Compound, Space group, Theory, Result
KP4N7, "Pnma, No. 62", r²SCAN+SOC, valence-band spin splitting 0.00 meV; valence-band spin-splitting strength α_v 0.00 eV Å; magnitude of the conduction-band spin splitting 0.00 meV; spin-splitting coefficient α_CB 0.00 eV Å
C11H8N2, Cc, r²SCAN+SOC, valence-band spin splitting 0.00 meV; magnitude of the conduction-band spin splitting 0.00 meV
C17H15NO5, "P-1, No. 2", r²SCAN+SOC, valence-band spin splitting 0.00 meV; valence-band spin-splitting strength α_v 0.00 eV Å; magnitude of the conduction-band spin splitting 0.00 meV; spin-splitting coefficient α_CB 0.00 eV Å
K3ScBr6 (potassium scandium bromide), "P2_1/c, No. 14", r²SCAN+SOC, valence-band spin splitting 0.00 meV; valence-band spin-splitting strength α_v 0.00 eV Å; magnitude of the conduction-band spin splitting 0.00 meV; spin-splitting coefficient α_CB 0.00 eV Å
CsTl2AcCl6, R3, r²SCAN+SOC, valence-band spin splitting 1 meV; valence-band spin-splitting strength α_v 0.06 eV Å; magnitude of the conduction-band spin splitting 180 meV; spin-splitting coefficient α_CB 0.78 eV Å
Cs3RbAg2Sb2 (cesium rubidium silver antimonide), "Pm, No. 6", r²SCAN+SOC, valence-band spin splitting 16 meV; valence-band spin-splitting strength α_v 0.12 eV Å; magnitude of the conduction-band spin splitting 0.00 meV
Bi11O16(PO4), "P1, No. 1", r²SCAN+SOC, valence-band spin splitting 6 meV; magnitude of the conduction-band spin splitting 32 meV
Ag3SCl, "P2_1, No. 4", r²SCAN+SOC, valence-band spin splitting 4 meV; valence-band spin-splitting strength α_v 0.14 eV Å; magnitude of the conduction-band spin splitting 0.00 meV; spin-splitting coefficient α_CB 0.09 eV Å
Sr4BiAsO, "I4mm, No. 107", r²SCAN+SOC, valence-band spin splitting 0.00 meV; magnitude of the conduction-band spin splitting 0.00 meV
Rb2CaMgSb2, P-4m2, r²SCAN+SOC, valence-band spin splitting 0.00 meV; magnitude of the conduction-band spin splitting 0.00 meV; spin-splitting coefficient α_CB 0.08 eV Å
YAgOSe, P4/nmm, r²SCAN+SOC, valence-band spin splitting 0.00 meV; valence-band spin-splitting strength α_v 0.00 eV Å; magnitude of the conduction-band spin splitting 0.00 meV; spin-splitting coefficient α_CB 0.00 eV Å
KAgSc2Br8 (potassium silver scandium bromide), "P2/m, No. 10", r²SCAN+SOC, valence-band spin splitting 0.00 meV; valence-band spin-splitting strength α_v 0.00 eV Å; magnitude of the conduction-band spin splitting 0.00 meV; spin-splitting coefficient α_CB 0.00 eV Å
TlP2IO8, "C2/m, No. 12", r²SCAN+SOC, valence-band spin splitting 0.00 meV; valence-band spin-splitting strength α_v 0.00 eV Å; magnitude of the conduction-band spin splitting 0.00 meV; spin-splitting coefficient α_CB 0.00 eV Å
LaF3 (lanthanum fluoride), "P-3c1, No. 165", r²SCAN+SOC, valence-band spin splitting 0.00 meV; valence-band spin-splitting strength α_v 0.00 eV Å; magnitude of the conduction-band spin splitting 0.00 meV; spin-splitting coefficient α_CB 0.00 eV Å
RbGaBr3 (rubidium gallium bromide), "P2_1/c, No. 14", r²SCAN+SOC, valence-band spin splitting 0.00 meV; valence-band spin-splitting strength α_v 0.00 eV Å; magnitude of the conduction-band spin splitting 0.00 meV; spin-splitting coefficient α_CB 0.00 eV Å
KNaNbOF5, "Pna2_1, No. 33", r²SCAN+SOC, valence-band spin splitting 0.00 meV; magnitude of the conduction-band spin splitting 2 meV
RbZnP, P-6m2, r²SCAN+SOC, valence-band spin splitting 0.00 meV; magnitude of the conduction-band spin splitting 0.00 meV
C10H8N4S, P3221, r²SCAN+SOC, valence-band spin splitting 0.00 meV; magnitude of the conduction-band spin splitting 0.00 meV
K3Ca2H7 (potassium calcium hydride), "I4/mmm, No. 139", r²SCAN+SOC, valence-band spin splitting 0.00 meV; valence-band spin-splitting strength α_v 0.00 eV Å; magnitude of the conduction-band spin splitting 0.00 meV; spin-splitting coefficient α_CB 0.00 eV Å
K2InGaBr4, P2/m, r²SCAN+SOC, valence-band spin splitting 0.00 meV; valence-band spin-splitting strength α_v 0.00 eV Å; magnitude of the conduction-band spin splitting 0.00 meV; spin-splitting coefficient α_CB 0.00 eV Å
C30H38N6O4, "P-1, No. 2", r²SCAN+SOC, valence-band spin splitting 0.00 meV; valence-band spin-splitting strength α_v 0.00 eV Å; magnitude of the conduction-band spin splitting 0.00 meV; spin-splitting coefficient α_CB 0.00 eV Å
C17H17ClO4, "P-1, No. 2", r²SCAN+SOC, valence-band spin splitting 0.00 meV; valence-band spin-splitting strength α_v 0.00 eV Å; magnitude of the conduction-band spin splitting 0.00 meV; spin-splitting coefficient α_CB 0.00 eV Å
C6H8Cl2F3N3, "Cmcm, No. 63", r²SCAN+SOC, valence-band spin splitting 0.00 meV; valence-band spin-splitting strength α_v 0.00 eV Å; magnitude of the conduction-band spin splitting 0.00 meV; spin-splitting coefficient α_CB 0.00 eV Å
BaCu2Te2 (barium copper telluride), "Fddd, No. 70", r²SCAN+SOC, valence-band spin splitting 0.00 meV; valence-band spin-splitting strength α_v 0.00 eV Å; magnitude of the conduction-band spin splitting 0.00 meV; spin-splitting coefficient α_CB 0.00 eV Å